Computed values

PET-OMat-S (machine-learned potential) run on UFe2B6 in Immm, V_Fe× center, 27-atom supercell, referenced to the pure elements finished: formation energy = 2.54 eV
DFT-PBEsol run on Zr6MnSn2 in P-62m, V_Zr× center (13-fold site), 27-atom supercell, referenced to the pure elements finished: formation energy = 2.60 eV
SevenNet-0 (machine-learned potential) run on Au2AgZn in P4/mmm, neutral Ag-on-Au antisite, 32-atom cell, from the pure elements finished: formation energy = 0.19 eV
SevenNet-0 (machine-learned potential) run on KSr2InBr6 in R3, neutral Sr vacancy (site 1 of 2), 30-atom cell, from the pure elements finished: formation energy = 4.66 eV
hybrid DFT (HSE06) run on NaAlPb2O6 in R3, V_Pb× center (site 1 of 2), 40-atom supercell, referenced to the pure elements (remark: doubtful: it includes the strain energy of another functional's geometry) finished: formation energy = 8.42 eV
DFT-PBEsol run on Ca4Mg in Cc, V_Mg× center, supercell of 30 atoms, under calcium-rich conditions finished: formation energy = 0.58 eV
DFT (r2SCAN) run on Pt4InP in P4/mmm, V_In× center, 24-atom supercell, referenced to the pure elements finished: formation energy = 3.74 eV
SevenNet-l3i5 (machine-learned potential) run on SrZrTeO6 in P312, Zr_i× center, 27-atom supercell, referenced to the pure elements finished: formation energy = -3.88 eV